r²SCAN gives AgAu4Ga in Imma a Drude plasma energy ħΩ_p of 6.88 eV, a Fermi-surface rms average of v_F of 10.3 ×10⁵ m/s, a product of electrical resistivity ρ and carrier mean free path λ of 11.2 ×10⁻¹⁶ Ω m², an ω_p,min of 6.38 eV, an ω_p,max of 7.76 eV and a product of bulk resistivity and mean free path (ρ_0λ) along the optimal axis of 9.22 ×10⁻¹⁶ Ω m².